Simulation summary

Compound; Symmetry; observed; Theory; Result
BiSc₃S₆; P2₁/m; -; DFT (LDA); harmonic average of the effective mass of holes over crystal directions 0.761 m_e
3C-aluminum nitride; -; AlN (P63mc): cohesive energy 5.76 eV per atom (heats of formation); AFQMC; cohesive energy per atom 5.803 eV atom⁻¹